Crystal  Symmetry  Case  Theory  Remark  Result
TiNbGe2Si2  F222  +2% uniaxial strain along [010]  DFT-PBEsol  -  volume per atom 15.1 Å³/atom
ordered Sr0.5Ca0.5HfO3  P4/mmm, no. 123  -  MACE-MPA-0 (machine-learned potential)  without LO-TO splitting  top zone-centre optical mode 825 cm-1
H2SeO3  P1  -  r2SCAN+D3(BJ)  doubtful  hole effective mass mh* harmonically averaged over directions 2.636 m_0
NaV2O5  Pmmn  -  PBE0  -  total magnetic moment per atom 0.12 μB/atom